Simulation summary

- unmodified HfO₂(001) in the monoclinic phase, ordered monolayer of the carboxylic acid C12H24O2 (R-COOH → RCOO* + H*, R = undecyl, H* on a surface anion), coverage 2.53 molecules nm⁻², 2 per surface cell: BEEF-vdW on rev-vdW-DF2 geometries (remark: this kind of calculation missed its lab check; such changes were mostly too negative; includes a rearrangement of the surface) vacuum level shift ΔE_vac on coating, excluding band bending -1.67 eV
- bare W(110), ordered monolayer of the carboxylic acid C12H24O3 (R-COOH → RCOO* + ½ H2, R = 11-hydroxyundecyl), 4.04 molecules per nm², 2 per cell: r²SCAN+rVV10 on rev-vdW-DF2 geometries (remark: this kind of calculation missed its lab check; such changes were mostly too negative) work function difference (coated minus uncoated) -2.55 eV